wurtzite GaN [P63mc], Fe on Ga's site next to a vacancy of N, net spin 5 μB at charge +1 and 4 μB at charge 0
functional: DD-r2SCAN
charge-state transition level (+/0) referenced to the VBM: 1.86 eV
donor ionization energy (+/0): 1.83 eV

4H-silicon carbide, vacancy–scandium complex (VC–ScSi), on the hexagonal site of C and the quasi-cubic site of Si, net spin 1 μB at charge 0 and 0 μB at charge -1
functional: r²SCAN
remark: the spin is unsure; this method missed its lab check
acceptor ionization energy (0/-): 1.70 eV
charge-state transition level (0/-) under the CBM: 0.91 eV

inverse spinel zinc orthostannate [P4_122], rhenium replacing zinc (ReZn), on the 4a site with 6 O neighbours at a mean 2.13 Å
functional: r2SCAN with HSE06 band edges
remark: spin-orbit coupling matters here, and is left out; less sure for a partly filled d or f shell; an unsure finite-size correction; the host's gap may be too narrow
charge-state transition level (4+/3+) referenced to the VBM: 0.62 eV
charge-state transition level (4+/3+) under the CBM: 2.65 eV
charge-state transition level (3+/2+) referenced to the VBM: 1.11 eV
charge-state transition level (3+/2+) under the CBM: 2.16 eV

zincblende gallium arsenide [F-43m], osmium replacing gallium (OsGa), net spin 0 μB at charge +1 and 1 μB at charge 0
functional: DD-r2SCAN
charge-state transition level (+/0) referenced to the VBM: 0.76 eV
donor ionization energy (+/0): 0.59 eV

alpha-Al2O3 [R-3c], Hf on Al's site next to Si on Al's site, in its lowest form at each charge
functional: HSE
remark: the pair may not be bound; its two charges lie on unlike sites or axes; not checked against measurements
charge-state transition level (2+/0) referenced to the VBM: 5.50 eV
pressure derivative of the (+2/0) level position above the valence-band maximum: 25 meV/GPa
linear pressure coefficient of E_CBM − ε(+2/0): 26 meV/GPa

CdI2-type hafnium disulfide, bismuth replacing sulfur (BiS)
functional: r2SCAN+rVV10 with HSE06 band edges
remark: spin-orbit coupling matters here, and is left out; this method missed its lab check
charge-state transition level (3+/+) referenced to the VBM: 0.88 eV
charge-state transition level (3+/+) under the CBM: 0.98 eV

ordered Ga0.875Al0.125As [F-43m], strontium replacing gallium (SrGa), an ordered alloy, on the 24g site with 4 As neighbours at a mean 2.46 Å
functional: DD-RSH-CAM
remark: spin-orbit coupling matters here, and is left out; may be too deep; this method missed its lab check
acceptor ionization energy (0/-): 0.50 eV
charge-state transition level (0/-) under the CBM: 1.21 eV

ordered Hf0.5Zr0.5O2 [Pc], vacancy–yttrium complex (VO–YHf), an ordered alloy, in its lowest form at each charge
functional: HSE
remark: not checked against measurements
charge-state transition level (+/0) referenced to the VBM: 3.88 eV
pressure derivative of the (+1/0) level position above the valence-band maximum: -6 meV/GPa
linear pressure coefficient of E_CBM − ε(+1/0): 17 meV/GPa

ordered Mg0.5Zn0.5Se [P-4m2], phosphorus replacing zinc (PZn), an ordered alloy
functional: G0W0@r2SCAN + r2SCAN+rVV10 relaxation energies
remark: a charge may not be stable; the host's gap may be too narrow; not converged with the cell's size; not checked against measurements
charge-state transition level (2+/+) referenced to the VBM: 0.83 eV
charge-state transition level (-/2-) referenced to the VBM: 3.24 eV

galena (PbS) [Fm-3m], interstitial Li
functional: r2SCAN+rVV10 with HSE06 band edges + a hydrogenic model with r2SCAN's band mass
remark: a lower state may be missing; spin-orbit coupling matters here, and is left out; this method missed its lab check
charge-state transition level (+/0) referenced to the VBM: 0.80 eV
donor ionization energy (+/0): 0.00 eV

zincblende cadmium sulfide [F-43m], bromine replacing sulfur (BrS)
functional: DD-RSH-CAM + a hydrogenic model with r2SCAN's band mass
remark: this method missed its lab check
charge-state transition level (+/0) referenced to the VBM: 2.65 eV
donor ionization energy (+/0): 0.03 eV
experiment: CdS (P63mc): defect level below the conduction band 32.5 meV (for Br, donor, S site), defect level below the conduction band 32.5 meV, or 0.0325 eV (for Br, donor)

anatase titanium dioxide, cobalt replacing titanium (CoTi), net spin 4 μB at charge -1 and 3 μB at charge -2
functional: r²SCAN
remark: this method missed its lab check
charge-state transition level (-/2-) referenced to the VBM: 1.85 eV
charge-state transition level (-/2-) under the CBM: 0.67 eV

wurtzite aluminum nitride [P6_3mc], calcium–beryllium complex (CaAl–BeAl), in its lowest form at each charge
functional: r²SCAN
remark: not checked against measurements
acceptor ionization energy (0/-): 0.25 eV
pressure derivative of the (0/-1) level position above the valence-band maximum: 7 meV/GPa
linear pressure coefficient of E_CBM − ε(0/-1): 35 meV/GPa

an extra Co atom in amorphous Si4O5N2, mean over cells' lowest sites
functional: DD-PBE0 on r2SCAN geometries
remark: not checked against measurements; a learned potential made the glass; charge or spin leaves the guest in some cells; an electronic state is unsure
charge-state transition level (+/0) referenced to the VBM: 4.23 eV
acceptor ionization energy (0/-): 5.07 eV

HfSiO4 [I41/amd], Ni on Hf's site, in its lowest form at each charge
functional: DD-r2SCAN
remark: not checked against measurements
charge-state transition level (-/2-) referenced to the VBM: 2.19 eV
pressure derivative of the (-1/-2) level position above the valence-band maximum: 37 meV/GPa
linear pressure coefficient of E_CBM − ε(-1/-2): -12 meV/GPa

ordered Ga0.75Al0.25P [P-43m], palladium replacing gallium (PdGa), an ordered alloy
functional: DD-RSH-CAM
remark: less sure for a partly filled d or f shell
charge-state transition level (+/0) referenced to the VBM: 0.42 eV
donor ionization energy (+/0): 1.96 eV
acceptor ionization energy (0/-): 1.06 eV
charge-state transition level (0/-) under the CBM: 1.31 eV
charge-state transition level (-/2-) referenced to the VBM: 1.48 eV
charge-state transition level (-/2-) under the CBM: 0.90 eV